Relaxed structures from a DFT study of a Ga vacancy near the interface of HfO2 on GaN(0001)

They can include metastable forms and reference structures, such as a clean host or a free molecule. Learned potentials proposed many of the starting structures, and made any amorphous part.

A periodic cell (Ga74H4Hf36N75O73, charge +4, net moment 1 μB), relaxed in r2SCAN:
262
Lattice="11.4785 0 0 -0.4415 11.47 0 0.3635 -0.1144 23.3649" pbc="T T T"
N 6.699 0.404 0.079
N 8.933 2.587 0.077
N 5.77 3.393 0.073
N 2.566 3.95 0.054
N 10.936 4.699 0.117
N 10.269 7.875 0.111
N 1.014 10.248 0.114
N 0.547 1.55 0.2
N 4.855 6.395 0.198
N 6.977 8.635 0.204
N 7.99 5.654 0.284
N 4.115 9.333 0.277
N 9.315 10.91 0.328
N 3.672 1.008 0.358
Ga 0.619 8.393 0.446
Ga 1.234 5.237 0.64
Ga 4.349 4.563 0.671
Ga 3.43 7.565 0.679
Ga 8.805 9.068 0.674
Ga 8.467 0.832 0.771
Ga 10.716 2.885 0.803
Ga 7.542 3.79 0.754
Ga 9.831 6.106 0.783
Ga 5.816 10.07 0.824
Ga 2.8 10.654 0.762
Ga 5.395 1.641 0.854
Ga 2.225 2.205 0.866
Ga 6.601 6.872 0.929
Ga -0.353 11.35 0.982
N 1.475 8.472 2.445
N 2.675 8.136 2.488
N 1.285 5.118 2.606
N 8.462 0.743 2.749
N 7.576 3.814 2.744
N 4.425 4.579 2.71
N 8.857 9.138 2.717
N 5.396 1.565 2.793
N 2.247 2.302 2.816
N 10.659 2.985 2.781
N 9.779 6.099 2.765
N 5.779 9.973 2.794
N 2.747 10.844 2.767
N 6.666 6.873 2.85
N -0.37 11.362 2.886
Ga 6.706 0.283 3.435
Ga 3.624 1.097 3.43
Ga 8.892 2.516 3.415
Ga 5.821 3.312 3.405
Ga 2.69 4.079 3.419
Ga 11.058 4.78 3.423
Ga 8.021 5.543 3.438
Ga 7.068 8.697 3.435
Ga 3.996 9.577 3.429
Ga 9.305 10.917 3.434
Ga 0.5 1.743 3.457
Ga 5.093 6.117 3.529
Ga 9.876 7.801 3.536
Ga 1.074 10.251 3.478
N 6.69 0.251 5.373
N 3.598 1.019 5.375
N 0.488 1.764 5.395
N 8.885 2.533 5.375
N 5.795 3.334 5.353
N 2.691 4.078 5.362
N 11.077 4.82 5.372
N 8.009 5.605 5.381
N 4.904 6.37 5.377
N 10.191 7.891 5.388
N 7.122 8.664 5.379
N 4.032 9.422 5.352
N 0.95 10.172 5.393
N 9.315 10.932 5.38
N 1.805 7.119 5.635
Ga 11.517 -0.012 6.025
Ga 8.449 0.75 6.035
Ga 5.369 1.528 5.997
Ga 2.258 2.276 6.004
Ga 10.644 3.033 6.047
Ga 7.567 3.808 6.021
Ga 4.449 4.563 6.028
Ga 1.349 5.288 6.045
Ga 6.698 6.893 6.048
Ga 3.608 7.666 6.028
Ga 5.802 9.945 6.026
Ga 2.718 10.709 6.033
Ga 9.774 6.08 6.068
Ga 0.459 8.429 6.057
Ga 8.86 9.191 6.084
N 5.377 1.508 7.925
N 2.265 2.283 7.939
N 4.474 4.586 7.945
N 11.522 -0.007 7.966
N 8.457 0.728 7.978
N 10.659 3.054 8.012
N 7.575 3.808 7.961
N 1.361 5.333 8.001
N 9.761 6.109 8.002
N 6.666 6.886 7.983
N 3.573 7.641 7.973
N 0.459 8.397 8
N 8.877 9.163 8.017
N 5.79 9.921 7.964
N 2.704 10.688 7.958
Ga 6.683 0.229 8.608
Ga 3.608 1.018 8.553
Ga 0.521 1.761 8.623
Ga 8.883 2.506 8.602
Ga 5.795 3.287 8.554
Ga 2.718 4.053 8.576
Ga 7.984 5.599 8.617
Ga 4.897 6.365 8.617
Ga 1.803 7.128 8.627
Ga 4.032 9.427 8.622
Ga 0.925 10.2 8.595
Ga 11.073 4.846 8.677
Ga 10.173 7.885 8.696
Ga 7.107 8.674 8.677
Ga 9.341 10.942 8.677
N 6.688 0.212 10.549
N 3.628 1.018 10.468
N 5.793 3.274 10.474
N 2.759 4.049 10.503
N 0.918 10.2 10.519
N 0.558 1.77 10.595
N 8.885 2.482 10.566
N 7.952 5.592 10.556
N 4.868 6.373 10.565
N 1.784 7.122 10.602
N 10.166 7.875 10.649
N 7.099 8.684 10.626
N 4.013 9.424 10.565
N 9.363 10.938 10.635
N 11.079 4.863 10.676
Ga 2.365 2.279 11.143
Ga 10.662 3.031 11.095
Ga 7.537 3.777 11.054
Ga 4.52 4.559 11.137
Ga 1.447 5.282 11.149
Ga 0.454 8.451 11.147
Ga 2.691 10.729 11.089
Ga 8.428 0.675 11.2
Ga 5.381 1.507 11.157
Ga 6.646 6.898 11.176
Ga 3.552 7.66 11.2
Ga 11.566 -0.018 11.28
Ga 9.668 6.114 11.341
Ga 5.751 9.957 11.279
Ga 8.865 9.167 11.388
O 10.605 2.815 12.948
O 7.515 3.621 12.912
O 2.047 5.245 12.949
H 8.853 9.243 12.937
O 2.497 11.052 12.866
O 5.352 1.361 12.958
O 2.525 2.431 13.043
O 4.846 4.368 12.984
O 6.343 6.877 13.026
O 0.646 8.625 13.016
O 8.303 0.617 13.129
O 9.129 6.177 13.107
O 3.418 7.815 13.091
O 5.58 9.95 13.142
O 0.33 0.074 13.152
Hf 8.842 2.463 13.923
Hf 1.563 7.034 13.885
Hf 0.698 1.92 13.993
Hf 6.628 5.068 14.113
Hf 5.184 8.158 14.148
Hf 3.944 0.828 14.16
Hf 3.306 4.269 14.323
Hf 1.253 10.193 14.341
O 4.747 5.968 14.648
O 11.448 5.981 14.671
Hf 6.945 11.112 14.71
O 6.893 9.029 14.928
Hf 9.466 6.202 15.039
O 8.842 4.135 15.058
O 3.122 10.427 15.142
O 1.909 0.811 15.163
O 1.472 3.398 15.212
O 10.477 1.859 15.379
O 3.995 2.549 15.435
O 2.451 5.885 15.419
O 5.587 0.417 15.539
O 1.501 8.252 15.492
O 7.809 1.693 15.574
O 7.457 6.389 15.599
O 6.103 4.097 15.77
O -0.107 10.155 15.819
O 8.598 10.711 15.895
O 4.354 8.371 16.072
O 9.727 7.945 16.238
Hf 0.711 4.951 16.332
Hf 7.85 8.801 16.641
Hf 10.737 0.166 16.683
Hf 6.03 2.227 16.705
O 9.992 5.237 16.844
Hf 4.222 10.405 16.827
Hf 9.362 3.12 16.919
Hf 2.532 2.185 17.014
Hf 2.997 7.172 16.959
O 6.281 10.187 17.075
O 4.674 5.855 17.204
Hf 0.02 8.593 17.191
O 2.428 4.313 17.356
Hf 6.734 5.457 17.412
O 0.852 1.208 17.546
O 0.733 6.596 17.526
O 7.55 3.432 17.619
O 3.566 0.499 17.675
O 11.398 3.636 17.656
O 2.098 8.93 17.836
O 6.899 7.502 17.922
O 9.824 1.428 18.052
O 4.458 2.825 18.063
O 10.672 10.2 18.216
O 6.115 0.91 18.343
O 8.226 9.558 18.648
Hf 3.86 4.715 18.711
O 8.443 5.775 18.813
O 4.469 9.829 18.808
Hf 10.441 5.57 18.868
O 3.133 6.739 19.024
O 10.379 7.623 19.128
Hf 6.408 10.573 19.121
Hf 11.54 2.249 19.182
O 5.879 4.867 19.207
O 2.219 2.613 19.301
Hf 4.294 1.138 19.595
O 10.051 3.678 19.64
Hf 7.951 7.573 19.686
Hf 2.873 9.016 19.689
Hf 9.646 10.479 19.951
O 11.381 0.575 20.334
O 2.334 10.797 20.299
O 8.353 0.158 20.413
O 6.464 8.931 20.417
O 1.312 5.081 20.491
O 5.695 0.038 20.722
O 5.52 2.497 20.675
O 1.307 7.93 20.685
O 3.878 4.711 20.881
O 9.033 8.749 21.016
Hf 6.175 4.37 21.099
O 10.07 5.873 21.086
Hf 2.583 6.427 21.148
O 3.971 7.974 21.136
O 6.862 6.458 21.183
Hf 10.823 7.829 21.233
O 0.244 2.86 21.286
Hf 2.191 3.343 21.337
O 7.923 3.39 21.257
O 11.169 9.869 21.266
O 2.951 1.484 21.384
Hf 7.068 1.298 21.47
Hf 1.418 -0.011 21.605
Hf 9.992 3.89 21.653
Hf 5.791 8.025 21.986
H 3.982 1.005 22.705
H 8.261 5.76 22.652
H 9.794 10.805 22.681
N 2.144 6.833 23.264

A periodic cell (Ga74H4Hf36N75O73, net moment 1 μB), relaxed in r2SCAN:
262
Lattice="11.4785 0 0 -0.4415 11.47 0 0.3635 -0.1144 23.3649" pbc="T T T"
N 6.713 0.413 0.078
N 8.94 2.596 0.068
N 5.774 3.374 0.074
N 2.568 3.965 0.077
N 10.951 4.718 0.112
N 4.87 6.38 0.115
N 1.818 7.017 0.116
N 10.235 7.865 0.071
N 0.999 10.259 0.084
N 0.564 1.586 0.176
N 6.989 8.631 0.206
N 4.151 9.335 0.218
N 7.995 5.638 0.27
N 9.328 10.919 0.322
N 3.67 0.976 0.365
Ga 0.551 8.428 0.641
Ga 4.367 4.568 0.713
Ga 1.243 5.255 0.72
Ga 8.809 9.07 0.716
Ga 8.48 0.838 0.776
Ga 10.723 2.907 0.802
Ga 7.544 3.785 0.774
Ga 9.824 6.107 0.81
Ga 5.83 10.072 0.848
Ga 2.796 10.594 0.764
Ga 5.394 1.624 0.871
Ga 2.243 2.2 0.882
Ga 6.611 6.857 0.949
Ga 3.511 7.589 0.917
Ga -0.336 11.38 0.98
N 1.293 5.061 2.648
N 0.366 8.544 2.602
N 8.476 0.76 2.745
N 7.581 3.813 2.75
N 4.455 4.574 2.715
N 8.88 9.131 2.721
N 5.388 1.544 2.804
N 2.277 2.252 2.823
N 10.672 2.995 2.777
N 9.773 6.098 2.77
N 3.684 7.663 2.798
N 5.834 9.987 2.8
N 2.739 10.676 2.757
N 6.667 6.849 2.853
N -0.368 11.419 2.879
Ga 6.721 0.276 3.43
Ga 3.622 0.979 3.408
Ga 8.899 2.528 3.409
Ga 5.806 3.337 3.395
Ga 2.739 4.046 3.417
Ga 11.043 4.799 3.428
Ga 8.014 5.585 3.43
Ga 4.871 6.337 3.444
Ga 10.213 7.874 3.397
Ga 7.123 8.663 3.412
Ga 4.055 9.421 3.418
Ga 1.011 10.152 3.438
Ga 9.315 10.908 3.407
Ga 0.51 1.753 3.458
N 6.715 0.245 5.374
N 3.612 0.992 5.36
N 0.506 1.765 5.399
N 8.908 2.528 5.373
N 5.814 3.313 5.352
N 2.72 4.061 5.362
N 11.096 4.818 5.375
N 8.026 5.593 5.382
N 4.929 6.352 5.385
N 10.222 7.886 5.355
N 7.14 8.65 5.371
N 4.064 9.419 5.372
N 0.964 10.168 5.381
N 9.333 10.927 5.365
N 1.839 7.121 5.532
Ga 11.542 -0.03 5.998
Ga 8.473 0.74 6.017
Ga 5.382 1.514 5.973
Ga 2.284 2.267 5.985
Ga 10.667 3.042 6.037
Ga 7.584 3.806 5.999
Ga 4.487 4.577 6
Ga 1.39 5.332 5.989
Ga 9.79 6.108 6.021
Ga 6.692 6.872 6.012
Ga 3.606 7.638 5.991
Ga 0.504 8.388 6.003
Ga 8.898 9.152 6.025
Ga 5.822 9.927 6.007
Ga 2.734 10.676 6.005
N 5.392 1.496 7.913
N 2.287 2.27 7.93
N 4.497 4.573 7.941
N 11.542 -0.013 7.952
N 8.476 0.725 7.971
N 10.677 3.048 8.009
N 7.593 3.8 7.952
N 1.386 5.325 7.978
N 9.784 6.104 7.981
N 6.688 6.876 7.975
N 3.601 7.633 7.975
N 0.485 8.391 7.981
N 8.899 9.158 7.984
N 5.815 9.916 7.957
N 2.724 10.679 7.951
Ga 3.627 1.003 8.542
Ga 5.814 3.275 8.538
Ga 6.7 0.22 8.591
Ga 0.539 1.752 8.6
Ga 8.899 2.505 8.589
Ga 2.735 4.049 8.55
Ga 11.103 4.848 8.643
Ga 8.01 5.596 8.591
Ga 4.916 6.358 8.602
Ga 1.829 7.124 8.588
Ga 7.134 8.665 8.643
Ga 4.055 9.413 8.601
Ga 0.947 10.186 8.568
Ga 9.361 10.929 8.645
Ga 10.201 7.885 8.652
N 6.705 0.204 10.538
N 3.649 1.01 10.466
N 5.82 3.256 10.463
N 2.77 4.037 10.488
N 7.984 5.587 10.54
N 0.94 10.199 10.504
N 0.57 1.765 10.576
N 8.898 2.483 10.56
N 4.886 6.356 10.57
N 1.803 7.118 10.587
N 10.188 7.881 10.614
N 7.122 8.68 10.598
N 4.036 9.42 10.558
N 9.382 10.934 10.611
N 11.108 4.858 10.658
Ga 2.375 2.268 11.133
Ga 10.678 3.03 11.081
Ga 7.553 3.783 11.057
Ga 4.532 4.529 11.126
Ga 1.474 5.282 11.136
Ga 0.473 8.447 11.121
Ga 2.712 10.719 11.086
Ga 8.446 0.669 11.176
Ga 5.401 1.495 11.166
Ga 6.674 6.895 11.153
Ga 3.568 7.657 11.19
Ga 11.583 -0.022 11.261
Ga 9.705 6.12 11.306
Ga 5.775 9.943 11.277
Ga 8.883 9.16 11.358
O 10.597 2.804 12.933
O 7.513 3.67 12.924
O 2.072 5.264 12.948
H 8.86 9.25 12.909
O 2.5 11.032 12.867
O 5.372 1.283 12.969
O 2.511 2.389 13.027
O 4.816 4.221 12.95
O 6.414 6.898 12.994
O 0.627 8.628 12.998
O 0.33 0.08 13.133
O 8.308 0.606 13.101
O 9.241 6.234 13.079
O 3.389 7.869 13.079
O 5.637 9.93 13.136
Hf 8.814 2.466 13.908
Hf 1.536 7.044 13.888
Hf 0.698 1.931 13.986
Hf 6.456 5.101 14.091
Hf 3.921 0.828 14.167
Hf 5.135 8.035 14.185
Hf 3.357 4.344 14.342
Hf 1.231 10.195 14.339
O 4.711 6.032 14.617
Hf 6.88 11.08 14.633
O 11.439 5.981 14.678
Hf 9.432 6.186 15.016
O 6.812 9.001 14.977
O 8.945 4.106 15.059
O 1.88 0.809 15.16
O 1.488 3.412 15.197
O 3.087 10.447 15.164
O 10.46 1.838 15.365
O 2.421 5.914 15.426
O 5.567 0.391 15.548
O 7.753 1.706 15.524
O 3.982 2.536 15.456
O 1.457 8.276 15.478
O 7.436 6.328 15.583
O 6.036 4.095 15.779
O 11.329 10.16 15.801
O 8.544 10.718 15.869
O 4.293 8.377 16.116
O 9.693 7.939 16.232
Hf 0.697 4.946 16.325
Hf 10.707 0.174 16.669
Hf 6.009 2.223 16.702
Hf 7.828 8.833 16.658
Hf 9.365 3.135 16.909
O 9.988 5.257 16.858
Hf 4.194 10.389 16.852
Hf 2.515 2.208 17.037
Hf 2.979 7.13 17.002
O 6.237 10.17 17.13
Hf -0.005 8.589 17.184
O 4.653 5.859 17.305
O 2.426 4.346 17.365
Hf 6.682 5.461 17.419
O 0.727 6.593 17.509
O 0.843 1.188 17.551
O 7.538 3.449 17.593
O 11.392 3.585 17.594
O 3.55 0.514 17.698
O 6.878 7.507 17.912
O 2.055 8.907 17.859
O 9.796 1.427 18.04
O 4.427 2.828 18.098
O 10.632 10.204 18.194
O 6.115 0.921 18.353
O 8.194 9.571 18.665
Hf 3.833 4.729 18.788
O 8.419 5.813 18.806
O 4.424 9.838 18.845
Hf 10.395 5.63 18.855
O 3.072 6.725 19.072
O 10.452 7.66 19.11
Hf 11.523 2.254 19.184
O 5.872 4.849 19.247
Hf 6.378 10.567 19.161
O 2.138 2.7 19.314
Hf 4.314 1.145 19.617
O 10.062 3.72 19.615
Hf 7.891 7.589 19.721
Hf 2.846 8.944 19.711
Hf 9.639 10.481 19.947
O 11.386 0.572 20.319
O 2.334 10.742 20.331
O 8.351 0.168 20.429
O 6.428 8.924 20.449
O 5.698 0.055 20.742
O 5.529 2.506 20.694
O 1.348 5.124 20.702
O 1.345 7.906 20.834
O 3.893 4.706 20.94
O 9.031 8.745 20.992
O 10.049 5.899 21.056
O 3.988 7.941 21.123
Hf 6.147 4.407 21.16
O 6.876 6.458 21.18
O 11.16 9.867 21.238
O 2.952 1.486 21.34
O 11.671 2.861 21.277
O 7.922 3.415 21.259
Hf 10.832 7.833 21.278
Hf 2.139 3.344 21.408
Hf 2.633 6.44 21.385
Hf 7.078 1.333 21.494
Hf 1.434 -0.046 21.611
Hf 9.978 3.923 21.652
Hf 5.76 8.025 22.074
H 8.255 5.76 22.643
H 3.99 0.962 22.712
H 9.797 10.805 22.675

A periodic cell (Ga74H4Hf36N75O73, charge +4, net moment 1 μB), relaxed in r2SCAN:
262
Lattice="11.4785 0 0 -0.4415 11.47 0 0.3635 -0.1144 23.3649" pbc="T T T"
N 10.289 7.919 0.022
N 1.03 10.357 0.028
N 6.711 0.452 0.071
N 8.915 2.655 0.096
N 5.744 3.478 0.1
N 0.576 1.675 0.17
N 2.562 4.043 0.161
N 10.949 4.756 0.17
N 1.872 7.066 0.179
N 7.009 8.681 0.212
N 3.664 1.057 0.314
N 7.993 5.703 0.28
N 4.827 6.495 0.303
N 4.146 9.37 0.338
N 9.339 10.979 0.287
Ga 8.856 9.111 0.618
Ga 4.349 4.651 0.747
Ga 1.225 5.337 0.743
Ga 2.813 10.679 0.699
Ga 8.48 0.893 0.753
Ga 5.395 1.704 0.819
Ga 10.699 2.961 0.796
Ga 7.524 3.849 0.77
Ga 9.845 6.177 0.753
Ga 5.859 10.126 0.831
Ga 2.252 2.27 0.89
Ga -0.326 11.436 0.907
Ga 6.621 6.918 0.968
Ga 3.463 7.674 1.006
N 8.494 0.786 2.729
N 1.3 5.137 2.681
N 9.766 6.128 2.748
N 8.908 9.179 2.681
N 2.768 10.732 2.728
N 5.41 1.587 2.768
N 2.286 2.284 2.835
N 10.665 3.024 2.783
N 7.577 3.847 2.751
N 4.45 4.63 2.762
N 5.853 10.022 2.796
N -0.354 11.43 2.827
N 6.643 6.912 2.881
N 3.378 7.648 3.071
Ga 6.747 0.334 3.42
Ga 3.67 1.073 3.401
Ga 0.509 1.817 3.446
Ga 8.897 2.56 3.4
Ga 5.811 3.372 3.399
Ga 2.731 4.085 3.407
Ga 11.047 4.821 3.4
Ga 7.984 5.593 3.432
Ga 7.124 8.716 3.418
Ga 9.325 10.951 3.4
Ga 4.907 6.336 3.511
Ga 9.912 7.828 3.486
Ga 4.119 9.579 3.452
Ga 1.101 10.487 3.521
N 2.164 7.688 3.71
N 2.092 7.467 4.973
N 3.649 1.017 5.345
N 5.837 3.335 5.348
N 10.261 7.903 5.339
N 9.366 10.957 5.347
N 6.747 0.28 5.356
N 0.53 1.793 5.384
N 8.923 2.555 5.36
N 2.756 4.092 5.359
N 11.115 4.849 5.357
N 8.066 5.617 5.375
N 5.003 6.361 5.42
N 7.191 8.679 5.366
N 4.13 9.478 5.37
N 0.999 10.224 5.377
Ga 0.519 8.448 5.949
Ga 11.54 0.023 6.029
Ga 8.496 0.772 6.021
Ga 5.423 1.542 5.987
Ga 2.316 2.257 5.996
Ga 10.661 3.036 6.043
Ga 7.603 3.826 6.01
Ga 4.532 4.587 6.032
Ga 6.765 6.898 6.044
Ga 3.788 7.691 6.033
Ga 5.899 9.977 6.029
Ga 2.798 10.721 6.042
Ga 1.35 5.09 6.09
Ga 9.81 6.106 6.053
Ga 8.922 9.21 6.057
N 11.57 -0.004 7.95
N 5.421 1.504 7.908
N 2.312 2.282 7.922
N 7.619 3.813 7.945
N 4.525 4.584 7.947
N 3.62 7.639 7.938
N 0.544 8.378 7.879
N 2.758 10.69 7.948
N 8.505 0.735 7.958
N 10.706 3.063 7.996
N 1.417 5.344 7.959
N 9.812 6.115 7.978
N 6.718 6.894 7.98
N 8.937 9.17 7.982
N 5.852 9.922 7.956
Ga 6.731 0.232 8.604
Ga 3.661 1.018 8.556
Ga 0.565 1.764 8.617
Ga 8.921 2.513 8.595
Ga 5.843 3.281 8.552
Ga 2.785 4.045 8.579
Ga 8.029 5.604 8.606
Ga 4.952 6.361 8.623
Ga 1.864 7.139 8.6
Ga 10.239 7.894 8.643
Ga 4.092 9.426 8.614
Ga 0.977 10.188 8.552
Ga 11.11 4.855 8.673
Ga 7.168 8.672 8.672
Ga 9.383 10.945 8.662
N 6.728 0.201 10.531
N 3.674 1.004 10.46
N 8.917 2.481 10.547
N 5.83 3.256 10.459
N 2.791 4.034 10.489
N 8.002 5.587 10.531
N 4.059 9.409 10.546
N 0.958 10.184 10.468
N 0.587 1.764 10.572
N 11.132 4.86 10.65
N 4.906 6.357 10.568
N 1.826 7.113 10.554
N 10.219 7.883 10.583
N 7.148 8.674 10.61
N 9.399 10.933 10.605
Ga 7.568 3.783 11.043
Ga 2.398 2.258 11.134
Ga 10.69 3.03 11.081
Ga 1.5 5.277 11.149
Ga 0.497 8.442 11.116
Ga 2.73 10.709 11.068
Ga 11.603 -0.034 11.243
Ga 8.465 0.667 11.183
Ga 5.429 1.493 11.166
Ga 4.554 4.529 11.15
Ga 6.698 6.888 11.18
Ga 3.588 7.652 11.2
Ga 9.72 6.126 11.295
Ga 5.797 9.94 11.282
Ga 8.912 9.158 11.362
O 2.487 11.004 12.838
O 10.586 2.816 12.924
O 7.488 3.639 12.887
O 2.096 5.26 12.942
H 8.907 9.245 12.91
O 5.414 1.251 12.96
O 2.523 2.336 13.006
O 4.824 4.211 12.966
O 9.211 6.261 13.043
O 6.398 6.841 13.007
O 0.631 8.607 12.976
O 0.328 0.051 13.108
O 8.311 0.598 13.098
O 3.381 7.843 13.07
O 5.639 9.917 13.125
Hf 0.688 1.906 13.937
Hf 8.799 2.458 13.886
Hf 1.516 7.015 13.89
Hf 3.943 0.779 14.118
Hf 6.483 5.054 14.113
Hf 5.103 7.975 14.202
Hf 1.213 10.171 14.319
Hf 3.38 4.333 14.373
O 11.397 5.958 14.628
Hf 6.86 11.03 14.602
O 4.717 6.004 14.653
O 8.774 4.14 15.007
Hf 9.386 6.214 14.983
O 6.766 8.971 14.967
O 1.467 3.392 15.104
O 3.08 10.408 15.125
O 1.888 0.805 15.151
O 10.426 1.843 15.33
O 4.012 2.468 15.415
O 2.396 5.901 15.417
O 5.572 0.333 15.542
O 7.735 1.731 15.546
O 1.403 8.276 15.468
O 7.388 6.365 15.635
O 5.94 4.084 15.808
O 11.314 10.193 15.78
O 8.492 10.675 15.884
O 4.218 8.309 16.13
Hf 0.651 4.885 16.25
O 9.66 7.93 16.225
Hf 10.623 0.164 16.643
Hf 5.989 2.172 16.692
Hf 7.747 8.724 16.659
O 9.915 5.258 16.766
Hf 4.161 10.314 16.822
Hf 2.503 2.078 16.885
Hf 9.254 3.116 16.857
Hf 2.9 7.068 17.043
Hf -0.018 8.577 17.124
O 6.189 10.09 17.136
O 2.396 4.18 17.232
Hf 6.535 5.438 17.421
O 4.48 5.799 17.39
O 0.736 6.525 17.417
O 0.812 1.254 17.567
O 7.455 3.435 17.601
O 11.253 3.639 17.586
O 3.493 0.4 17.675
O 2.003 8.841 17.905
O 9.734 1.445 17.995
O 6.702 7.475 17.96
O 10.585 10.185 18.145
O 4.269 2.675 18.166
O 6.089 0.869 18.356
O 8.157 9.459 18.65
Hf 10.304 5.584 18.736
O 8.343 5.832 18.729
Hf 3.655 4.538 18.811
O 4.367 9.816 18.865
O 10.651 7.6 19.06
Hf 6.361 10.496 19.129
Hf 11.461 2.327 19.162
O 5.743 4.73 19.23
O 2.899 6.651 19.233
O 1.874 3.208 19.473
Hf 4.298 0.965 19.603
O 9.976 3.753 19.61
Hf 2.807 8.919 19.741
Hf 7.736 7.518 19.751
Hf 9.617 10.442 19.888
O 11.371 0.563 20.215
O 2.341 10.752 20.313
O 8.34 0.107 20.369
O 6.387 8.912 20.489
O 5.472 2.385 20.738
O 5.699 -0.05 20.751
O 9 8.665 20.905
O 3.807 4.638 20.983
O 9.857 5.914 21.016
Hf 6.062 4.279 21.115
O 1.16 5.267 21.146
Hf 10.772 7.743 21.118
O 2.812 1.549 21.178
O 7.865 3.334 21.24
O 6.709 6.407 21.226
O 1.353 8.034 21.172
O 3.965 8.012 21.191
O 11.099 9.857 21.213
O 11.478 2.805 21.313
Hf 7.076 1.249 21.433
Hf 2.715 6.378 21.387
Hf 1.381 0.003 21.491
Hf 1.918 3.378 21.526
Hf 9.864 3.941 21.629
Hf 5.721 8.039 22.11
H 9.798 10.876 22.637
H 3.966 1.059 22.662
H 8.217 5.813 22.653
Ga 1.032 8.394 23.245
